DFT results

| Formula | Space group | Case | Method | Remark | Result |
|---|---|---|---|---|---|
| TiHf4CN4 | Cm | - | GGA-PBE | - | mean density of states in a window of roughly ±0.4 eV centred on EF 0.292 states/eV per atom |
| 3R-niobium disulfide | - | Sb_Nb defect, 25% Sb doping | LDA | - | mean density of states in a window of roughly ±0.4 eV centred on EF 0.483 states/eV per atom |
| Li2CuSn | F-43m | Ni substituting for Cu, 25% Ni | r²SCAN | doubtful | mean density of states in a window of roughly ±0.4 eV centred on EF 0.335 states/eV per atom |
| Pd3Pt2NiSi2Ge | Pm | - | GGA-PBEsol | - | mean density of states in a window of roughly ±0.4 eV centred on EF 0.247 states/eV per atom; excess enthalpy over a mechanical mixture of Pm Pd3Pt2NiGe3 and Pm Pd3Pt2NiSi3 -12.72 meV atom⁻¹ |
| ordered Hf0.6Zr0.4N | R-3m | Sc_Zr defect, 16.7% Sc doping | GGA-PBEsol | - | mean density of states in a window of roughly ±0.4 eV centred on EF 0.286 states/eV per atom |
| TaAgS3 | Cmcm | Mo_Ta defect, sublattice concentration 1/6 | GGA-PBEsol | - | mean density of states in a window of roughly ±0.4 eV centred on EF 0.148 states/eV per atom |
| ordered ZrS1.5Te0.5 | P3m1 | V_S (q = 0) defect (site 1 of 3), 24-atom host supercell | LDA | - | mean density of states in a window of roughly ±0.4 eV centred on EF 0.393 states/eV per atom |
| Pt3Te4S2 | R3 | - | r²SCAN | - | mean density of states in a window of roughly ±0.4 eV centred on EF 0.263 states/eV per atom |
| TiMoS3Te | P3m1 | Sb_S defect (site 1 of 3), 8.33% Sb doping | PBE+D3(BJ) | - | mean density of states in a window of roughly ±0.4 eV centred on EF 0.662 states/eV per atom; total magnetization of the cell 0.001 μB; largest local spin magnetic moment μ_spin 0.001 μB |
| ZrNi2 | Fd-3m | Ti substituting for Zr, 12.5% Ti | GGA-PBEsol | - | mean density of states in a window of roughly ±0.4 eV centred on EF 1.050 states/eV per atom |
| PtSe | P42/mmc | - | r2SCAN+SOC | - | mean density of states in a window of roughly ±0.4 eV centred on EF 0.170 states/eV per atom |
| Al2Au2Th | P4/nmm | La_Th defect, 10% La doping | r2SCAN+D3(BJ)-ATM | - | mean density of states in a window of roughly ±0.4 eV centred on EF 0.413 states/eV per atom |
| Al2CuAu | P21/m | - | GGA-PBEsol | - | mean density of states in a window of roughly ±0.4 eV centred on EF 0.243 states/eV per atom |
| α-titanium | P63/mmc | H_i (q = 0) defect, 36-atom host supercell | GGA-PBE | doubtful: the result may have an error that comes from the set-up or the analysis | mean density of states in a window of roughly ±0.4 eV centred on EF 1.245 states/eV per atom |
| ordered SnS1.5Te0.5 | P3m1 | V_S (q = 0) defect (site 3 of 3), 24-atom host supercell | r²SCAN | - | mean density of states in a window of roughly ±0.4 eV centred on EF 0.241 states/eV per atom |
| ordered Hf0.75Zr0.25Se0.25S0.75Te | Cm | - | PBE+D3(BJ) | - | mean density of states in a window of roughly ±0.4 eV centred on EF 0.209 states/eV per atom; excess enthalpy over a mechanical mixture of Cm Hf3ZrSe4Te4 and Cm Hf3ZrS4Te4 -0.902 meV atom⁻¹ |
| CoNi3Si8 | Pm-3m | - | SCAN | doubtful | mean density of states in a window of roughly ±0.4 eV centred on EF 0.144 states/eV per atom |
| CoNi2Si6 | Immm | As substituting for Si (next to 2 Co and 2 Ni), 1 in 24 | GGA-PBEsol | - | mean density of states in a window of roughly ±0.4 eV centred on EF 0.200 states/eV per atom |
| VMoW2S8 | Pmm2 | - | GGA-PBE | - | mean density of states in a window of roughly ±0.4 eV centred on EF 0.243 states/eV per atom |
| ordered TiTaSi1.5Ge0.5 | Pm | In_Ge defect, sublattice concentration 1/4 | r²SCAN | - | mean density of states in a window of roughly ±0.4 eV centred on EF 0.553 states/eV per atom |
| TiScBi2O6 | R3 | - | GGA-PBEsol | - | mean density of states in a window of roughly ±0.4 eV centred on EF 0.260 states/eV per atom |
| Ti4C3N | R-3m | V_C (q = 0) defect (site 2 of 2), 32-atom host supercell | LDA | - | mean density of states in a window of roughly ±0.4 eV centred on EF 0.282 states/eV per atom |
| C15 Mo2Zr | Fd-3m | V_Zr (q = 0) defect, 24-atom host supercell | rSCAN | - | mean density of states in a window of roughly ±0.4 eV centred on EF 0.795 states/eV per atom |
| MgSr | Cmmm | - | LDA | - | mean density of states in a window of roughly ±0.4 eV centred on EF 0.808 states/eV per atom |